With DFT (r2SCAN), we obtain for Y₃GeS₂ (Immm) a net magnetic moment μ of 0.00 μB/atom. Calculations on Au₃Pb₂ (P3̄m1) with r2SCAN+rVV10 yield a net magnetic moment μ of 0.00 μB/atom. With r2SCAN+rVV10, we obtain for KSb₂Se₄ (P1̄) a net magnetic moment μ of 0.00 μB/atom. Calculations on WP₄ (C2/c) with DFT (r2SCAN) yield a net magnetic moment μ of 0.00 μB/atom. Calculations on Fe₂Co₃Al (Cmmm) with DFT (r2SCAN) yield a net magnetic moment μ of 1.67 μB/atom. Calculations on Zr4TaC5 (I4/mmm) with DFT (r2SCAN) yield a net magnetic moment μ of 0.00 μB/atom. With r2SCAN0, we obtain for Sr24CeHf5O36 (P-3) a net magnetic moment μ of 0.00 μB/atom. With rev-vdW-DF2, we obtain for orthorhombic CuTe a net magnetic moment μ of 0.00 μB/atom. Calculations on In7AlP8 (F-43m) with hybrid DFT (HSE06) yield a net magnetic moment μ of 0.00 μB/atom. Calculations on Cd₂₄Zn₇CoO₃₂ (Cm) with DFT (r2SCAN) (remark: the magnetic order is undecided) yield a net magnetic moment μ of 0.05 μB/atom. Calculations on ordered In₀.₅Al₀.₅O (R3̄m) with DFT (PBEsol) yield a net magnetic moment μ of 0.00 μB/atom. Calculations on HfTi3C2 (P-3m1) with DFT (r2SCAN) yield a net magnetic moment μ of 0.00 μB/atom. With DFT (PBEsol), we obtain for Mg5Ag3 (I4/mcm) a net magnetic moment μ of 0.00 μB/atom. Calculations on KMn₅(SeO₃)₆ (C2/c) with r2SCAN+U yield a net magnetic moment μ of 0.00 μB/atom. With DFT (r2SCAN), we obtain for Hf5Sn3C (P63/mcm) a net magnetic moment μ of 0.00 μB/atom. Calculations on NiV9O15 (P-1) with DFT (r2SCAN) (remark: the magnetic order is undecided) yield a net magnetic moment μ of 0.60 μB/atom.